DFT results

- CsMnBi in P4/nmm: r2SCAN meta-GGA mean spins with what they induce (Mn) 4.78 μB